Calculated properties

Within RPBE, WNi4 [I4/m] (remark: not checked against measurements) is found to have a ballistic conductance per unit area across the (001) plane of 0.724 ×10¹⁵ S/m², a ballistic conductance per unit area across the (100) plane of 0.535 ×10¹⁵ S/m², a ballistic conductance per unit area across the (110) plane of 0.537 ×10¹⁵ S/m², a ballistic conductance per unit area across the (101) plane of 0.677 ×10¹⁵ S/m², a ballistic conductance per unit area across the (111) plane of 0.654 ×10¹⁵ S/m² and a direction-averaged specific Sharvin conductance of 0.602 ×10¹⁵ S/m².

tetragonal (P42/nmc) ZrO2 with Al on 12.5% of the cation sites and Mo on 6.25% of the cation sites (stress-free, one quasi-random Zr26Al4Mo2O64 cell) was studied in HSE06 on r2SCAN+rVV10 geometries (remark: not checked against measurements; the tetragonal cell is distorted, and is tetragonal only on average), where its calculated E_gap (counting any defect levels) equals 3.54 eV.

Within PBEsol on r2SCAN geometries, dissolved Cd in TiSi2 [Fddd] (rich limits set by the pure elements or spontaneous vacancies, ignoring other compounds) (remark: not checked against measurements) is found to have a Q_int (equilibrium, Ti-rich, from the most stable site) of 3.93 eV and a Q_int (equilibrium, Si-rich, from the most stable site) of 3.31 eV.

a T-phase (P4mm) KNbO3 (001) layer between two grounded Au (001) contacts (16 cation planes thick, NbO2 bottom and KO top terminations, fcc Au coherently strained to the film, atomically sharp monodomain model, upward polarization (toward the top interface)) was studied in r2SCAN+rVV10 (remark: the same calculation in HSE06 missed its lab check; sensitive to the k-mesh; a band edge is near the Fermi level in r2SCAN+rVV10, so carriers may spill into the film), where its conduction-band offset from the electrode Fermi level (P away from the interface) equals 0.15 eV, its Schottky barrier for electrons Φ_Bn (P toward the contact) equals 1.32 eV, its depth of the valence-band maximum below the electrode Fermi level (P away from the interface) equals 1.84 eV and its hole Schottky barrier height with polarization pointing toward the interface equals 0.67 eV.

Within G0W0@ωB97X-D3(BJ)//ωB97X-D3(BJ), gaseous SnH2 (name: tin dihydride) (remark: not checked against measurements) is found to have an IE of occupied level 2, numbered from the top with degenerate levels merged of 11.0 eV and an IE of occupied level 3, numbered from the top with degenerate levels merged of 15.9 eV.

An O atom (bonded to 3 In and 1 Ga; to 2 In and 1 Ga without the defect; 3.88 Å from the defect) at an O vacancy (charge +2; the missing O was bonded to 2 In, 1 Ga and 1 Zn; nearest metals In at 2.1 Å, Ga at 2.2 Å, In at 2.3 Å, Zn at 2.6 Å and In at 3.2 Å) in a-InGaZnO (In:Ga:Zn = 2:3:1) was studied in HSE06 on r2SCAN geometries (remark: such values missed their lab check; a learned potential made the glass; the sign means little, as η is near 1), where its ¹⁷O QCC (C_Q) equals -4.21 MHz.

Within HSEsol, the hydrogen-zinc pair (H_i–Zn_Al) in sapphire (Al2O3) (most stable geometry for each charge state) (remark: not checked against measurements) is found to have a trap level E_t − E_v (+1/0) of 0.50 eV, a pressure dependence of the (+1/0) level above E_V, d(E_T − E_V)/dP of -8 meV/GPa and a pressure coefficient of the energy separation from the (+1/0) level up to the CBM of 57 meV/GPa.

Within a collision-limit estimate on PBE0-D3(BJ), the gas-phase reaction CuCp(NH3) → CuCp + NH3 (remark: not checked against measurements) is found to have an upper-limit estimate of log10(k_∞ / s⁻¹) at T = 200 °C of 0.7, an upper-limit estimate of log10(k_∞ / s⁻¹) at T = 300 °C of 3.5 and an upper-limit estimate of log10(k_∞ / s⁻¹) at T = 400 °C of 5.5.

Within rev-vdW-DF2, an ordered monolayer of the sulfonic acid C4H10O3S (R-SO3H → RSO3* + H*, R = butyl, H* on a surface anion) on unpassivated (110) face of rutile-structured SnO2 (remark: not checked against measurements; sensitive to the slab's thickness; a small difference, which magnifies errors; at one density or more, not every molecule is bonded to the surface) is found to have a differential reaction energy per molecule from 3.11 to 4.66 molecules/nm² (negative = favorable) of -1.2 eV.

Within DFT-HSE06, substitutional In on an Hf site near the amorphous HfO2/amorphous InGa3Zn2O8 interface (distance to interface 1 = 0.4 Å, in a-HfO2, O coordination number 6) (remark: one site in one model) is found to have a total spin moment in charge state 0 of 1 Bohr magnetons, an In–O bond length, the shortest bond of the In atom, in charge state 0 of 2.075 Å, an IAO-based partial atomic charge on In at total charge 0 of 1.24 e and a Hirshfeld spin on the main spin-bearing atom, O, q = 0 of 0.77 Bohr magnetons.

The vacancy-scandium pair (V_Al–Sc_Al) in wurtzite AlN [P63mc] (charge -3, atom: Sc with 5 N at 1.94 to 2.65 Å, part of the defect) was studied in r2SCAN ΔSCF (remark: such values missed their lab check, which had only other elements), where its Sc 2p core-level shift with respect to Sc_Al in the 0 charge state equals -1.64 eV, its Sc 2p initial-state CLS vs. Sc_Al (q = 0) equals -1.55 eV and its Sc 2p XPS shift due to final-state effects (referenced to scandium substituting for aluminum in the 0 charge state) equals -0.09 eV.

gaseous RhCp(CO)(OH2) (name: aqua(carbonyl)(cyclopentadienyl)rhodium) was studied in G0W0@ωB97X-D3(BJ)//ωB97X-D3(BJ) (remark: not checked against measurements), where its IE of occupied level 7, numbered from the top with degenerate levels merged equals 12.9 eV, its IE of occupied level 8, numbered from the top with degenerate levels merged equals 13.4 eV, its IE of occupied level 9, numbered from the top with degenerate levels merged equals 13.9 eV, its IE of occupied level 10, numbered from the top with degenerate levels merged equals 14.0 eV, its IE of occupied level 11, numbered from the top with degenerate levels merged equals 14.6 eV and its IE of occupied level 12, numbered from the top with degenerate levels merged equals 14.9 eV.